Calculated properties

When ScKSe2 (space group R3m) is calculated with DFT-PBEsol, the static dielectric constant κ is 14.0.
When AuLaBaS3 (space group Cmcm, no. 63) is calculated with DFT-PBEsol, the static dielectric constant κ is 16.8.
When TiAl4O8 (space group C2/m, no. 12) is calculated with DFT-PBEsol, the static dielectric constant κ is 26.8.
We ran DFT (r2SCAN) on GaAg2BSSe3 (space group P1, no. 1) (+2% isotropic strain within the (001) plane) and found that its static dielectric constant κ is 10.9.
When CsH2P (space group Amm2, no. 38) is calculated with r2SCAN+D3(BJ), the static dielectric constant κ is 8.6.
We ran DFT (r2SCAN) on BaCaMgTe3 (space group Cmcm) and found that its static dielectric constant κ is 12.3.
When AlGaSe5 (space group I-4) (at 2 GPa) is calculated with r2SCAN+D3(BJ)-ATM, the static dielectric constant κ is 20.9.
When Zn3MgCd2Te6 (space group P1, no. 1) is calculated with DFT (r2SCAN), the static dielectric constant κ is 10.1.